Within DFT-LDA, cubic MnCd in Pm$\bar{3}$m, No. 221 is found to have a net magnetic moment μ of 0.00 μ_B/atom. Mo4Co3 in R3 (at 10 GPa) was studied in LAK, where its net magnetic moment μ equals 0.62 μ_B/atom. Within PW91, cubic Ti$_{3}$Ru$_{5}$ in Im$\bar{3}$m, No. 229 (on the lattice of Ti3Fe5) is found to have a net magnetic moment μ of 0.11 μ_B/atom. Within PW91, Ni2AlGe in Fm-3m (on the lattice of Ni2MnGe) is found to have a net magnetic moment μ of 0.00 μ_B/atom. Within GGA-PBE, tetragonal FePtPd$_{3}$Ni$_{3}$ in P$\bar{4}$m2, No. 115 (+2.25% shear strain between [001] and [100]) is found to have a net magnetic moment μ of 0.80 μ_B/atom. Within GGA-PBEsol, cubic TaCoW$_{2}$ in F$\bar{4}$3m, No. 216 (+1% biaxial strain in the (001) plane) (remark: not the ground state) is found to have a net magnetic moment μ of 0.39 μ_B/atom. Within GGA-PBEsol, rhombohedral LaNd$_{3}$Zr$_{4}$O$_{14}$ in R$\bar{3}$m, No. 166 (remark: doubtful: the run may have ended in a false, metastable or unconverged electronic or spin state) is found to have a net magnetic moment μ of 0.41 μ_B/atom. Within r²SCAN, cubic PbSrFeBiO$_{6}$ in F$\bar{4}$3m, No. 216 (remark: not the ground state) is found to have a net magnetic moment μ of 0.49 μ_B/atom.